Simulation summary

Compound	Symmetry	System	Theory	Remark	Result
RaS2(010) surface	C2/c	film 4.8 angstroms in thickness	DFT-PBEsol	-	electron affinity 3.21 eV
YTeBr	Pmmn	sheet, layer number N = 1	HSE06+D3	-	cleavage energy 0.16 J/m2
EuGaGe	P6_3/mmc	neutral Ga vacancy, 36-atom simulation cell	DFT-PBEsol	doubtful	density of states within about 0.4 eV of the Fermi level 2.287 states/eV per atom
CoPt	P4/nmm	(001) surface, 14.4 Å film	PBEsol+DMFT	-	largest lasting moment of a d shell in the paramagnet 1.262 μB; largest instantaneous moment of a d shell 1.779 μB; mass enhancement of the quasiparticles 3.085